With r²SCAN, we obtain for PbSb2O6 (space group P-31m) a B$_{0}$ of 106 GPa.

Calculations on Zr5Si2Te2 (space group Cmce) with r²SCAN yield a B$_{0}$ of 109 GPa.

With r²SCAN, we obtain for InGa2N3 (space group P63mc) an average volume per atom of 13 Å^3/atom.

With PBEsol, we obtain for the (331) facet of intermetallic Sc$_{2}$OsIr (space group #225) a surface formation energy of 2.5 J/m2.

With r2SCAN+rVV10, we obtain for InAlN$_{2}$ (indium aluminum nitride) (space group #26) a formation energy of -0.9 eV/atom.

With a hydrogen-like model (on r2SCAN's band mass), we obtain for an interstitial Na atom in N-Nb$_{2}$O$_{5}$ (remark: a hydrogen-like estimate) an E$_{C}$ − E$_{D}$ of 0.00 eV and a distance of the deepest charge transition level from the closer band edge of 0.00 eV.

Calculations on monoclinic BiMnO$_{3}$ (space group #15) with r2SCAN+U yield a largest site-resolved magnetic moment of 3.42 Bohr magnetons, a net magnetization of 0.75 T and a ferromagnetic stabilization energy relative to the lowest competing magnetic order of 29 meV per magnetic atom. In experiments on it, the saturation moment per atom is 0.72 μB (monoclinic perovskite). In experiments on BiMnO3 (monoclinic perovskite, C2), the ordered moment is 3.2 μB (for Mn, 20 K, neutron powder diffraction).

With r2SCAN+rVV10, we obtain for the (102) facet of intermetallic YAgBi$_{2}$ (space group #129) a surface formation energy of 0.8 J/m2.

Calculations on Sr$_{3}$TeO$_{6}$ (space group #148) with PBEsol yield a calculated electronic band gap of 3.3 eV.

With RPA, on RPBE's structures, we obtain for the (010) surface of TiAlSi (space group Cmcm) (sites: 1) a RPA adsorption energy of OH of -0.43 eV.

Calculations on interstitial Cu in GeS2 (space group I-42d) with the study of a defect (r2SCAN, against HSE06's band edges, with one trapped carrier's self-interaction removed) yield an E$_{f}$(defect) at E$_{F}$ = (E$_{V}$ + E$_{C}$)/2 for the most favorable chemical potentials of 0.49 eV and an interstitial formation energy at mid-gap (elemental reference) of 0.12 eV.

Calculations on RbCrF6 (space group R-3) with r2SCAN+rVV10 yield a formation energy of -2.7 eV/atom.

Calculations on RbBiZnTe$_{3}$ (rubidium bismuth zinc telluride) (space group #63) with HSE06 yield a calculated electronic band gap of 0.9 eV.

Calculations on an interstitial Cl atom in GeAsSe (space group #52) with the study of a defect in DD-RSH-CAM (with r2SCAN+rVV10's lattice and size correction) yield a DD-RSH-CAM donor ionization energy of 0.97 eV, a defect acceptor level above the VBM (DD-RSH-CAM) of 1.59 eV and a DD-RSH-CAM energy separation between the deepest defect level and the nearer of the VBM and CBM of 0.97 eV.

Calculations on Al$_{7}$W$_{8}$ReO$_{32}$ (aluminum tungsten rhenium oxide) (space group #1) with r2SCAN+U yield a formation energy of -2.6 eV/atom.

Calculations on β-Ag$_{3}$VO$_{4}$ with HSE06 yield a calculated electronic band gap of 2.0 eV.

With r²SCAN, we obtain for an interstitial He atom in Hf$_{2}$Al$_{4}$C$_{5}$ (hafnium aluminum carbide) (space group #166) a binding energy of a single interstitial He atom of -1.95 eV, a V(host + one He atom) − V(host) of 3.1 Å^3 and a net cell magnetic moment change ΔM for one added He atom of 0.00 Bohr magnetons.

With r²SCAN, we obtain for Pb$_{8}$Zr$_{5}$Ti$_{3}$O$_{24}$ (lead zirconium titanium oxide) (space group #6) an average volume per atom of 14 Å^3/atom.

With r²SCAN, we obtain for the (110) facet of BaGa$_{2}$SiS$_{6}$ (space group #1) a surface formation energy of 0.5 J/m2.

Calculations on Gd$_{2}$SiO$_{5}$ (space group #62) with r²SCAN yield a crystallographic density D$_{x}$ of 6.81 g cm⁻³, an energy relative to competing phases of 90 meV atom⁻¹ and a cohesive energy of 6.84 eV/atom. In the lab, Gd2SiO5 (P21/c) shows a density of 6.71 g/cm³.

With HSE06+D3, we obtain for SrYScTe$_{4}$ (strontium yttrium scandium telluride) (space group #62) an average volume per atom of 31 Å^3/atom.

Calculations on LaIrO4 (space group P21/c) with r²SCAN yield a formation energy of -2.1 eV/atom.

With r²SCAN, we obtain for the (112) surface of Zr2Cu2Si3 (space group Cmcm) a WF of 4.3 eV.

With r²SCAN, we obtain for the (112) facet of intermetallic Er$_{2}$Al (space group #62) a WF of 3.4 eV.

With RPBE, we obtain for intermetallic Ta$_{5}$W$_{3}$ (space group #123) (remark: −2.00 eV on another face) a nitrogen adsorption energy calculated with the RPBE functional of -2.47 eV.

With HSE06, we obtain for BaCu6Ge2S8 (space group Pbcm) a calculated E$_{g}$^dir of 2.20 eV, a calculated fundamental gap including spin–orbit effects of 2.19 eV, a crystallographic density D$_{x}$ of 4.67 g cm⁻³ and an energy relative to competing phases of -1 meV atom⁻¹.

With r2SCAN+rVV10, we obtain for the (01$\bar{1}$1) facet of 10H-SiC (space group #156) (remark: may be polar) a surface formation energy of 3.6 J/m2. Experimentally, SiC (phase not stated) has a mean surface energy of 2.8 J/m² (ceramic).

Calculations on the (11$\bar{2}$2) facet of intermetallic Pr$_{5}$AgSn$_{3}$ (space group #193) with r2SCAN+rVV10 yield a surface formation energy of 1.1 J/m2.

Calculations on the (011) facet of Rh$_{3}$Si$_{4}$ (rhodium silicide) (space group #62) with RPBE (remark: on (011), next to Rh) yield a dissociative adsorption barrier of gas-phase H$_{2}$ (RPBE) of 0.47 eV, a DFT-RPBE transition state energy for dissociative chemisorption of H$_{2}$ of 0.47 eV and a RPBE dissociative adsorption energy of H$_{2}$ (adjacent fragments) of 0.41 eV.

With PBEsol, we obtain for the (10$\bar{1}$0) facet of Zr$_{3}$N$_{2}$ (zirconium nitride) (space group #167) a WF of 3.3 eV.

Calculations on the (111) facet of half-Heusler MgPdSb with r²SCAN yield a surface formation energy of 0.9 J/m2.

Calculations on Y2Zr2N3 (space group R-3m) with r²SCAN yield a largest site-resolved magnetic moment of 0.09 Bohr magnetons, a net magnetization of 0.00 T, an unsigned degree of spin polarisation at E$_{F}$ of 0.00 % and a ferromagnetic stabilization energy relative to the lowest competing magnetic order of -11 meV per magnetic atom.